Calculated properties

1. rock-salt SrO supercell with 2 of its 16 Sr atoms replaced by Ba, one quasi-random structure, cell and atomic positions fully optimized: LDA (remark: not checked against measurements) ΔE_mix vs. 0.875 SrO + 0.125 BaO, both rock salt 25.3 meV per formula unit